DFT results

OH adsorbed on GaN(0001), with OH on three in four of the top Ga atoms and H2O on the rest, coverage 0.95 per nm², intact by rev-vdW-DF2//r2SCAN+rVV10 (remark: not checked against measurements; a self-trapped state could be lower; the gap nearly closes, so it's sensitive to the cell and method; the slab has an unscreened polarization field; the surface is metastable, as it has a lower form; at best metastable, as a reacted form is lower in r2SCAN+rVV10; a bond of the surface opens) => adsorption energy (negative if bound) -0.94 eV
hexafluoroacetylacetone (enol) adsorbed on bare InP(110), coverage 0.68 per nm², intact by ωB97M-V//r2SCAN+rVV10 (remark: the same calculation in r2SCAN+rVV10 missed its lab check) => adsorption energy (negative if bound) -1.39 eV
adsorbed MoF6 on a fluorinated monoclinic HfO2 (-111) surface carrying 18.3 F atoms per nm², coverage 0.76 per nm², intact by ωB97M-V//r2SCAN+rVV10 (remark: not checked against measurements; the surface is metastable, as it has a lower form; a bond of the surface opens) => adsorption energy (negative if bound) -0.51 eV
benzotriazole adsorbed on bare Cu2O(111), coverage 0.81 per nm², intact by HSE06-D3//r2SCAN+rVV10 => adsorption energy (negative if bound) -2.02 eV
H2 adsorption on fluorinated bixbyite In2O3(111), F coverage 10.1 nm⁻², coverage 0.56 per nm², intact by ωB97M-V//r2SCAN+rVV10 (remark: not checked against measurements; one of several forms of this termination) => adsorption energy (negative if bound) -0.19 eV
C2H2 adsorbed on Al/Ni-terminated NiAl(110) by r2SCAN+rVV10//rev-vdW-DF2 (remark: the same calculation in rev-vdW-DF2 missed its lab check) => adsorption energy E_ads (negative = bound) -2.46 eV, formation energy relative to CH4(g) and H2(g) 2.45 eV
SiH3(NMe2) adsorbed on bare rutile SnO2(110), coverage 0.78 per nm², intact by r2SCAN+rVV10 (remark: not checked against measurements; depends on the slab's thickness; at best metastable, as a reacted form is lower in r2SCAN+rVV10) => adsorption energy (negative if bound) -1.96 eV
chd adsorbed on Ru(0001) precovered with 9.8 O per nm², 1.02 nm² cell, chd: 1,3-cyclohexadiene by optB88-vdW//rev-vdW-DF2 (remark: the same calculation in rev-vdW-DF2 missed its lab check on clean surfaces; the layer rearranges into a higher form than its reference, and a lower one may exist) => adsorption energy E_ads (negative = bound) -1.40 eV, adsorption energy penalty vs. the clean surface (positive = weaker binding) 0.89 eV
atomic O adsorbed on α-cristobalite SiO2(101) with 4.9 Si-H per nm², coverage 0.61 per nm² by ωB97M-V//r2SCAN+rVV10 (remark: not checked against measurements; at best metastable, as a reacted form is lower in r2SCAN+rVV10; a bond of the surface opens) => adsorption energy (negative if bound) -1.16 eV, ΔE_ads relative to ½ O2(g) 1.51 eV
HfCp2Me2 adsorbed on amorphous Al2O3 with 7.2 OH per nm², coverage 0.90 per nm², intact by rev-vdW-DF2//r2SCAN+rVV10 (remark: not checked against measurements; one small patch, and a learned potential made the glass; the surface is metastable, as it has a lower form) => adsorption energy (negative if bound) -0.88 eV
COS adsorbed on bare RuAl(110), coverage 1.00 per nm², intact by vdW-DF2 (remark: the same calculation in r2SCAN+rVV10 missed its lab check; at best metastable, as a reacted form is lower in r2SCAN+rVV10) => adsorption energy (negative if bound) -0.79 eV
dicobalt hexacarbonyl tert-butylacetylene adsorbed on β-Si3N4(0001) with 6.0 OH and 6.0 NH per nm², coverage 0.67 per nm², intact by r2SCAN+rVV10 (remark: not checked against measurements; the surface is metastable, as it has a lower form) => adsorption energy (negative if bound) -0.87 eV
SiHF3 on Si-terminated tetragonal MoSi2(112) by r2SCAN+rVV10//rev-vdW-DF2 (remark: the same calculation in rev-vdW-DF2 missed its lab check) => adsorption energy E_ads (negative = bound) -0.26 eV, formation energy E_f with respect to gaseous HF, SiH4 and H2 -4.42 eV
SiH3CH3 bound to the Si-terminated (210) face of TiSi (unit cell with b < c < a) by r2SCAN+rVV10//rev-vdW-DF2 (remark: the same calculation in rev-vdW-DF2 missed its lab check) => adsorption energy E_ads (negative = bound) -1.23 eV, formation energy E_f with respect to gaseous CH4, SiH4 and H2 -0.97 eV
RhF6 on Al/Rh-terminated RhAl(110) by RPBE//rev-vdW-DF2 (remark: the same calculation in rev-vdW-DF2 missed its lab check; some starts fell apart, so it may be short-lived) => adsorption energy E_ads (negative = bound) -4.34 eV, formation energy relative to Rh(s), HF(g) and H2(g) 3.01 eV
RuO4 on p(2×2)-O/Ir(111), 0.25 ML O in fcc hollows, coverage 0.98 per nm², intact by vdW-DF2 (remark: not checked against measurements; a bond of the surface opens) => adsorption energy (negative if bound) -1.42 eV